Computed values

Q: What does DFT-r2SCAN give for SiO2 (space group Ibam) (-2.4% (010) biaxial strain)?
A: The longest distance from Si to its first shell of neighbours is 1.624 Å and the strain normal to the (010) plane is 1.012 %.

Task: estimate the DFT-PBEsol result for Si5C3 (space group Amm2) (external pressure of 8 GPa).
Answer: longest distance from Si to its first shell of neighbours 1.949 Å and change in volume -5.544 %

Task: estimate the DFT-PBEsol result for Si3C (space group Pmn21) (-0.5% (100) biaxial strain).
Answer: longest distance from Si to its first shell of neighbours 1.958 Å and strain normal to the (100) plane 0.476 %

Task: estimate the DFT-r2SCAN result for MnP-type PdSi (space group Pnma) (-3.6% (100) biaxial strain).
Answer: longest distance from Si to its first shell of neighbours 2.779 Å and strain normal to the (100) plane 4.259 %

Q: What does DFT-r2SCAN give for Si (space group P21/m) (at 4 GPa)?
A: The longest distance from Si to its first shell of neighbours is 2.363 Å and the change in volume is -4.088 %.

Q: What does DFT-r2SCAN give for orthorhombic MgSiN2 (space group Pna21) (+1.6% (001) biaxial strain)?
A: The longest distance from Si to its first shell of neighbours is 1.776 Å and the strain normal to the (001) plane is -0.919 %.

Q: What does DFT-r2SCAN give for SnSi3 (space group Pmma) (-3% uniaxial strain along [001])?
A: The longest distance from Si to its first shell of neighbours is 2.541 Å and the mean transverse strain is 0.901 %.

Task: estimate the DFT-r2SCAN result for orthorhombic PtSi (space group Pnma) (-2% uniaxial strain along [001]).
Answer: longest distance from Si to its first shell of neighbours 2.874 Å and mean transverse strain 0.718 %